{"formula": "CoPt2Pd", "sg": "R-3m", "case": "(11-20) surface, 8.1 Å film", "xc": "DFT (r2SCAN)", "net moment [μB/atom]": 0.85}
{"formula": "CdGa4Bi4S", "sg": "R3m", "case": "(010) surface, 6.6 Å film", "xc": "DFT-PBEsol", "ionization energy [eV]": 4.37}